{"formula": "(B3P4H16)(BF4)", "sg": "Cm", "xc": "r²SCAN+rVV10", "modulus of elasticity in shear [GPa]": 5, "E [GPa]": 14}
{"formula": "HfOS", "sg": "I4/m", "xc": "r²SCAN+rVV10", "modulus of elasticity in shear [GPa]": 44, "E [GPa]": 115}
{"formula": "GaSbO4", "sg": "I41md", "xc": "DFT-r2SCAN", "modulus of elasticity in shear [GPa]": 110, "E [GPa]": 283}
{"formula": "Dy5 Mg24", "sg": "I-43m", "xc": "DFT-r2SCAN", "modulus of elasticity in shear [GPa]": 23, "E [GPa]": 59}
{"formula": "2H-MoS2", "sg": "P63/mmc", "xc": "r²SCAN+D4", "modulus of elasticity in shear [GPa]": 38, "E [GPa]": 92, "experimental value": "Young's modulus 200 GPa (bulk, approximate)"}
{"formula": "Bi1 Cs2 Sb1", "sg": "P2₁2₁2₁", "xc": "DFT-r2SCAN", "modulus of elasticity in shear [GPa]": 4, "E [GPa]": 10}
{"formula": "Bi1 Sc2 Te1", "sg": "Pbcm", "xc": "r²SCAN+rVV10", "modulus of elasticity in shear [GPa]": 40, "E [GPa]": 101}
{"formula": "ordered Zr₀.₇₅Ti₀.₂₅N", "sg": "R-3m", "xc": "DFT-r2SCAN", "modulus of elasticity in shear [GPa]": 164, "E [GPa]": 408}
{"formula": "Cu2 Ga1 Li1 O8 Ti2", "sg": "Imm2", "xc": "r²SCAN+U", "modulus of elasticity in shear [GPa]": 65, "E [GPa]": 169}
{"formula": "As1 Fe1 Hf1 Li1", "sg": "F-43m", "xc": "r²SCAN+rVV10", "modulus of elasticity in shear [GPa]": 82, "E [GPa]": 210}
{"formula": "Hf1 Na2 Ni1 O4", "sg": "P2/m", "xc": "r²SCAN+U", "modulus of elasticity in shear [GPa]": 73, "E [GPa]": 181}
{"formula": "Al1 P1 Te2 Zn2", "sg": "Cmc2₁", "xc": "DFT-r2SCAN", "modulus of elasticity in shear [GPa]": 31, "E [GPa]": 80}
{"formula": "Hg2 Mo2 O7", "sg": "P-1", "xc": "DFT-r2SCAN", "modulus of elasticity in shear [GPa]": 18, "E [GPa]": 46}
{"formula": "In8 N14 Sn3 Zn3", "sg": "P2₁", "xc": "r²SCAN+rVV10", "modulus of elasticity in shear [GPa]": 60, "E [GPa]": 159}
{"formula": "MgAl2O4", "sg": "P4122", "xc": "DFT-r2SCAN", "modulus of elasticity in shear [GPa]": 132, "E [GPa]": 328, "experimental value": "MgAl2O4 (Fd-3m): Young's modulus 238 GPa (ceramic); MgAl2O4 (spinel, Fd-3m): shear modulus 110 GPa (298 K)"}
{"formula": "Hf2SiSe", "sg": "P63/mmc", "xc": "DFT-PBEsol", "modulus of elasticity in shear [GPa]": 56, "E [GPa]": 146}
{"formula": "B3 Be1 Zr2", "sg": "P6/mmm", "xc": "DFT-r2SCAN", "modulus of elasticity in shear [GPa]": 204, "E [GPa]": 460}
{"formula": "O10 Sr7 Y2", "sg": "R-3m", "xc": "r²SCAN+rVV10", "modulus of elasticity in shear [GPa]": 58, "E [GPa]": 148}
{"formula": "Hf5Se8", "sg": "C2/m", "xc": "r²SCAN+rVV10", "modulus of elasticity in shear [GPa]": 43, "E [GPa]": 106}
{"formula": "ordered GeSe₀.₇₅S₀.₂₅", "sg": "R3m", "xc": "r²SCAN+rVV10", "modulus of elasticity in shear [GPa]": 26, "E [GPa]": 64}
{"formula": "KBaBiNbO6", "sg": "F-43m", "xc": "DFT-r2SCAN", "modulus of elasticity in shear [GPa]": 80, "E [GPa]": 202}
{"formula": "Cu1 Rb1 Se3 Te1", "sg": "P2₁2₁2₁", "xc": "DFT-r2SCAN", "modulus of elasticity in shear [GPa]": 10, "E [GPa]": 25}
{"formula": "Os1 Ru3 Si4", "sg": "Im-3m", "xc": "DFT-r2SCAN", "modulus of elasticity in shear [GPa]": 122, "E [GPa]": 322}
{"formula": "F2 Mg1 O2 Sn1", "sg": "Pmmm", "xc": "DFT-r2SCAN", "modulus of elasticity in shear [GPa]": 69, "E [GPa]": 177}
{"formula": "MgSi5C5", "sg": "P3m1", "xc": "DFT-r2SCAN", "modulus of elasticity in shear [GPa]": 170, "E [GPa]": 396}
{"formula": "Al13 N14 Sc1", "sg": "P3", "xc": "DFT-r2SCAN", "modulus of elasticity in shear [GPa]": 121, "E [GPa]": 303}
{"formula": "ordered TaGe₀.₂₅Si₁.₇₅", "sg": "P3₂12", "xc": "DFT-r2SCAN", "modulus of elasticity in shear [GPa]": 154, "E [GPa]": 364}
{"formula": "Te2Se", "sg": "P2/c", "xc": "DFT-r2SCAN", "modulus of elasticity in shear [GPa]": 7, "E [GPa]": 18}
{"formula": "In1 Ru4 Sc3", "sg": "Im-3m", "xc": "DFT-r2SCAN", "modulus of elasticity in shear [GPa]": 68, "E [GPa]": 178}
{"formula": "Re1 Si12 Ti3 W2", "sg": "P2", "xc": "DFT-r2SCAN", "modulus of elasticity in shear [GPa]": 153, "E [GPa]": 363}
{"formula": "LiC", "sg": "Cmcm", "xc": "DFT-r2SCAN", "modulus of elasticity in shear [GPa]": 82, "E [GPa]": 194}
{"formula": "CuTaO3", "sg": "R-3c", "xc": "r²SCAN+U", "modulus of elasticity in shear [GPa]": 86, "E [GPa]": 228}